* Mo$_{2}$V$_{5}$ (I4/mmm): r2SCAN a 3.037 Å, c lattice constant 21.04 Å, density 7.646 g/cm3, mean distance to the closest neighbouring atom 2.613 Å, minimum first-shell coordination distance d$_{min}$ of Mo 2.625 Å, d$_{max}$ from Mo to its first coordination shell 2.643 Å